A (100) slab of CoNiP$_{2}$Sr in I$\bar{4}$m2 (5.7 Å slab) was studied in HSE06, where its density of states within about 0.2 eV of the Fermi level equals 0.159 states/eV per atom, its spin polarisation near the Fermi level equals 55.84 % and its largest spin moment on one atom equals 1.485 μB.

Within HSE06, a (100) slab of BiIn$_{3}$Sn in C2/m (11.4 Å slab) is found to have a density of states within about 0.2 eV of the Fermi level of 0.348 states/eV per atom.

Within r2SCAN+SOC, a (110) slab of Ge$_{3}$Pd$_{2}$Sc$_{2}$ in Cmcm (7.8 Å slab) is found to have a density of states within about 0.2 eV of the Fermi level of 0.562 states/eV per atom.

Bi$_{2}$In$_{3}$Sr$_{2}$ in C2/m was studied in HSE06, where its density of states within about 0.2 eV of the Fermi level equals 0.389 states/eV per atom.

The (010) surface of Ta3V2Mo3 in Immm (6.7 Å film) was studied in r2SCAN+SOC, where its density of states within about 0.2 eV of the Fermi level equals 0.970 states/eV per atom.

A (110) slab of CoFeGaRh in F$\bar{4}$3m (4.1 Å slab) was studied in PBEsol, where its density of states within about 0.2 eV of the Fermi level equals 0.846 states/eV per atom and its largest spin moment on one atom equals 2.956 μB.

Within optB86b-vdW, a (001) slab of Al$_{6}$Fe$_{5}$ in Immm (17.7 Å slab) is found to have a density of states within about 0.2 eV of the Fermi level of 0.770 states/eV per atom, a spin polarisation near the Fermi level of -38.19 % and a largest spin moment on one atom of 1.941 μB.

Within r2SCAN+rVV10, a (101) slab of CoGe$_{4}$Ir in P4/mmm (6.6 Å slab) is found to have a density of states within about 0.2 eV of the Fermi level of 0.508 states/eV per atom.

Fe$_{2}$LaSi in R$\bar{3}$m was studied in HSE06, where its density of states within about 0.2 eV of the Fermi level equals 0.521 states/eV per atom, its spin polarisation near the Fermi level equals -54.06 % and its largest spin moment on one atom equals 2.695 μB.

A (010) slab of Ni$_{8}$Si$_{2}$Zn in Immm (9.3 Å slab) was studied in r²SCAN, where its density of states within about 0.2 eV of the Fermi level equals 0.915 states/eV per atom.

A (0001) slab of Ir$_{3}$Ta in R$\bar{3}$m (11.1 Å slab) was studied in r2SCAN+SOC, where its density of states within about 0.2 eV of the Fermi level equals 0.686 states/eV per atom.

The (110) surface of Sc4ZrAg in P4/mmm (9.0 Å film) was studied in HSE06, where its density of states within about 0.2 eV of the Fermi level equals 0.940 states/eV per atom.

Within r²SCAN, AuFe$_{2}$Pt in P4/mmm is found to have a density of states within about 0.2 eV of the Fermi level of 0.589 states/eV per atom, a mean Fermi velocity of 4.882 10⁵ m/s, a spin polarisation near the Fermi level of -57.61 % and a largest spin moment on one atom of 3.126 μB.

Within r²SCAN, IrPd$_{2}$Te$_{6}$ in P$\bar{3}$1m is found to have a density of states within about 0.2 eV of the Fermi level of 0.355 states/eV per atom.

The (010) surface of Ag2Cu7Al3 in Imm2 (5.5 Å film) was studied in HSE06, where its density of states within about 0.2 eV of the Fermi level equals 0.310 states/eV per atom.

A (10$\bar{1}$0) slab of CaCuMg in P$\bar{6}$2m (6.5 Å slab) was studied in PBEsol, where its density of states within about 0.2 eV of the Fermi level equals 0.596 states/eV per atom.

HfTa4C5 in I4/mmm was studied in r²SCAN, where its density of states within about 0.2 eV of the Fermi level equals 0.284 states/eV per atom.

A (311) slab of L12 MgPt$_{3}$ (10.6 Å slab) was studied in r2SCAN+D3(BJ)+SOC, where its density of states within about 0.2 eV of the Fermi level equals 0.778 states/eV per atom.

Within optPBE-vdW, a (001) film of Pd2Au5Ag2 (about 8 Å thick (on the ordered crystal's own axes), with Hg for the outermost Au) is found to have a density of states within about 0.2 eV of the Fermi level of 0.302 states/eV per atom.

Within r2SCAN-L, Pt$_{5}$W in Cmmm is found to have a density of states within about 0.2 eV of the Fermi level of 0.903 states/eV per atom.

A (10$\bar{1}$0) slab of AlNiYb in P$\bar{6}$2m (22.8 Å slab) was studied in r2SCAN+rVV10 (remark: doubtful), where its density of states within about 0.2 eV of the Fermi level equals 1.533 states/eV per atom.

A (0001)-oriented slab of Au$_{3}$Sb$_{2}$ (thickness of about 8 Å, with substitution of the outermost Au by Cu) was studied in v2-sregTM (remark: doubtful), where its density of states within about 0.2 eV of the Fermi level equals 0.448 states/eV per atom.

Within r²SCAN, a (010) slab of S$_{5}$Sc$_{5}$Se in P$\bar{1}$ (16.4 Å slab) is found to have a density of states within about 0.2 eV of the Fermi level of 0.362 states/eV per atom.

Within TASK, a (11$\bar{2}$0) slab of CuHfZn in P$\bar{6}$m2 (8.6 Å slab) is found to have a density of states within about 0.2 eV of the Fermi level of 0.894 states/eV per atom.

Within HSE06, a (001) slab of Ge$_{2}$YZn$_{2}$ in Cmcm (7.9 Å slab) is found to have a density of states within about 0.2 eV of the Fermi level of 0.406 states/eV per atom.

A (001)-oriented slab of Mg$_{2}$Pd$_{4}$Sn$_{3}$ (~9 Å slab cut parallel to the {0001} planes of the hexagonal parent structure) was studied in HSE12s, where its density of states within about 0.2 eV of the Fermi level equals 0.585 states/eV per atom.

Within HSE06, the (010) surface of Fe4Co in Fmmm (4.0 Å film) is found to have a density of states within about 0.2 eV of the Fermi level of 0.457 states/eV per atom and a largest spin moment on one atom of 3.144 μB.

Ge$_{2}$In$_{3}$Mg$_{3}$Ni in P$\bar{6}$2m was studied in PBEsol, where its density of states within about 0.2 eV of the Fermi level equals 0.301 states/eV per atom, its shear modulus (Hill average) equals 19.77 GPa, its Young's modulus (Hill average) equals 53.83 GPa, its elastic constant C11 equals 87.54 GPa, its elastic constant C12 equals 50.75 GPa and its elastic constant C13 equals 56.01 GPa.

Within r²SCAN, Fe$_{5}$Ti$_{4}$V in P4/mmm (remark: doubtful) is found to have a density of states within about 0.2 eV of the Fermi level of 0.640 states/eV per atom, a spin polarisation near the Fermi level of 3.58 % and a largest spin moment on one atom of 2.224 μB.

Within N12, a (100) slab of AlCu$_{3}$Ni$_{4}$ in I4/mmm (7.2 Å slab) is found to have a density of states within about 0.2 eV of the Fermi level of 0.669 states/eV per atom.

Within HSE06, a (100)-oriented slab of As$_{2}$AuPdSr (thickness ≈ 9 Å, indices referred to the ordered cell) is found to have a density of states within about 0.2 eV of the Fermi level of 0.296 states/eV per atom.

The (11-20) surface of Ti3AsSe3 in P63/m (9.8 Å film) was studied in r²SCAN, where its density of states within about 0.2 eV of the Fermi level equals 0.538 states/eV per atom.